Calculated properties

Fe3NiSb3As5 in Pm by AM05 (remark: doubtful: it includes the strain energy of another functional's geometry) -> energy of mixing from Fe3NiSb8 and Fe3NiAs8 in the P2/m structure 46.06 meV/atom